Computed values

[ωB97M-V/C-PCM//B3LYP-D4] Si–Si bond oxidation by H₂O₂ in the presence of NH₃ in water (Si(SiH₃)₂(OH)-SiH₃ cluster model of Si), stepwise oxidation by 1 molar preassociated etchant with 3 added explicit waters (remark: this method missed its lab check): G(reactant complex) − G(separated reactants) at 25 °C = 17.9 kJ/mol, Gibbs free energy of the first transition state (Si-O bond formation and H transfer) relative to the separated reactants at 25 °C = 57.9 kJ/mol, Gibbs free energy of the intermediate (adduct) relative to the separated reactants at 25 °C = 41.1 kJ/mol, second transition-state free energy at 25 °C for silicon–oxygen bond formation with hydrogen transfer and cleavage of the Si–Si and O–O bonds, referenced to infinitely separated reactants = 51.5 kJ/mol, Gibbs free energy of the product complex relative to the separated reactants at 25 °C = -501.0 kJ/mol
[r2SCAN] Si (Fd-3m) with Te on 3.12% of the Si sites (1.5×10²¹ cm⁻³), periodic array of neutral dopants, at the undoped r2SCAN lattice (remark: not checked against measurements): shift of the Fermi level relative to the conduction band edge due to spin-orbit coupling (rigid-band undoped host, same electron count) = 0.000 eV
[ωB97M(2)//PBE0-D3(BJ)] gas-phase reaction BiH2(OtBu) → BiH2 + OtBu (remark: not checked against measurements): DH_298 (bond dissociation enthalpy) = 236.8 kJ/mol
[transition-state theory on HSE06-D3(BJ)//r2SCAN+rVV10] amorphous TiO₂ film surface with an areal OH density of 4.1/nm², reaction C3H9OSi* + H2O → C3H10OSi + OH* at a full inhibitor layer of (dimethylamino)trimethylsilane (bound by SiMe3(NMe2) + H* → SiC3H9* + C2H7N; 3.4 per nm²), 1.46 nm² slab cell, gas phase at 10 Pa (remark: r2SCAN+rVV10 missed its lab check on layers' densities and losses; one patch of a glass that a learned potential made): Arrhenius activation energy Ea with the adsorbed state as initial state, T = 250 °C = 0.75 eV, log10 of the forward rate constant from the adsorbed state (s⁻¹) at 250 °C = 4.2, common logarithm of the rate coefficient for the reverse process (per second) at 250 °C = 12.6, log10 of the probability of reaction per gas-surface collision at 250 °C = -8.3
[transition-state theory on ωB97M-V//r2SCAN+rVV10] amorphous Si3N4 with 4.3 NH2 and 4.3 NH per nm², reaction CHO2* + H2O → HCOOH + OH* at a full inhibitor layer of HCOOH (bound by HCOOH + NH2* → CHO2* + NH3; 4.3 per nm²), 1.16 nm² cell, gas at 10 Pa (remark: r2SCAN+rVV10 missed its lab check on layers' densities and losses; its edge-sharing tetrahedra may be unusually reactive; one patch of a glass that a learned potential made; the loss may only thin the layer; the slab has a lower form): log10 of net reaction events per site per second at 150 °C, disregarding competing reactions = -4.4, log10 of net reaction events per site per second at 250 °C, disregarding competing reactions = -3.6, log10 of net reaction events per site per second at 350 °C, disregarding competing reactions = -3.0, log10 of net reaction events per site per second at 450 °C, disregarding competing reactions = -2.6
[ωB97M-V without VV10//ωB97X-D3(BJ)] gaseous AlCl2(NMe2), name: dichloro(dimethylamido)aluminium: total dipole moment = 2.24 D
[ωB97M-V//ωB97X-D3(BJ)] gaseous RhCl(OH), name: chloro(hydroxo)rhodium: Rh 4d AO contribution to the excess-electron MO (optimized anion) = 67 %, Rh 5s AO contribution to the excess-electron MO (optimized anion) = 24 %, Cl 3p AO contribution to the excess-electron MO (optimized anion) = 5 %, rms radius of the anion orbital holding the extra electron after geometry relaxation = 1.4 Å
[r2SCAN+rVV10] GaN (101̄0) surface, otherwise clean, reaction AlCl3(g) + NH2* → NH(AlCl2)* + HCl(g) (exchange with a surface group; the two bonds swap partners) at a surface Ga atom, next to an H-covered N atom, in-plane cell area 1.32 nm²: zero-point correction to E_ads before reaction = 0.09 eV, ZPE(separated products) − ZPE(separated reactants) = -0.10 eV